Computed values

Compound, Space group, Case, Theory, Remark, Result
Pb₂ZnReO₆, #87, -, MS-PBEl, -, density of states within about 0.4 eV of the Fermi level 0.337 states/eV per atom; spin polarisation near the Fermi level 60.38 %; largest spin moment on one atom 0.818 μB
Sc₄Rh₂CoZn, #166, -, r2SCAN+rVV10, -, density of states within about 0.4 eV of the Fermi level 0.501 states/eV per atom
YCu₄Ga₈, #12, "neutral antisite Ga on the Cu sublattice, simulation box of 26 atoms", r²SCAN, -, density of states within about 0.4 eV of the Fermi level 0.279 states/eV per atom
NbRhCo4, F-43m, -, HSE06, -, density of states within about 0.4 eV of the Fermi level 0.479 states/eV per atom; spin polarisation near the Fermi level -58.17 %; largest spin moment on one atom 2.160 μB
delafossite PdCoO₂, #166, "Nb atom occupying a Co lattice site, x_Nb = 14.3%", r²SCAN, "doubtful: the average over energy may be far from the value at the Fermi level itself, and can even change the other way", density of states within about 0.4 eV of the Fermi level 0.379 states/eV per atom
La2BiO2, I4/mmm, "Sr substituting for Bi, 1 in 5", SG4, -, density of states within about 0.4 eV of the Fermi level 0.100 states/eV per atom
Hf₄PdCu, #123, "neutral Pd vacancy, simulation box of 54 atoms", r²SCAN, -, density of states within about 0.4 eV of the Fermi level 0.639 states/eV per atom
Ti₁₀Si₇, #162, "Al atom occupying a Si lattice site (12-fold site), sublattice concentration 1/14", r²SCAN, -, density of states within about 0.4 eV of the Fermi level 0.712 states/eV per atom
L10 VRh, -, "Zr atom occupying a vanadium lattice site, sublattice concentration 1/16", r²SCAN, -, density of states within about 0.4 eV of the Fermi level 1.014 states/eV per atom
CoNi₂InSb, #187, -, MS-PBEl, -, density of states within about 0.4 eV of the Fermi level 0.772 states/eV per atom
SrLa2InN, P4/mmm, "neutral La-on-Sr antisite, 30-atom cell", r2SCAN+D3(BJ)-ATM, -, density of states within about 0.4 eV of the Fermi level 0.475 states/eV per atom
Heusler TiCu₂Al, -, "vanadium atom occupying a Ti lattice site, sublattice concentration 1/8", HSE06, -, density of states within about 0.4 eV of the Fermi level 0.282 states/eV per atom; spin polarisation near the Fermi level 6.45 %; net spin moment of the cell 2.177 μB; largest spin moment on one atom 2.429 μB